- pristine (101) facet of anatase TiO2, surface Ti atom (bonded to 5 O, and to F of the adsorbate; 0.7 Å below the adsorbate-free surface's top heavy atom; one of 2 alike) beside intact adsorbed MoF6, at a coverage of 0.86/nm²: r2SCAN on r2SCAN+rVV10 geometries (remark: at best metastable, as a reacted form is lower) Bader charge on Ti in the ground state 2.30 e, Ti Bader charge (core-hole state, incl. hole charge) 2.11 e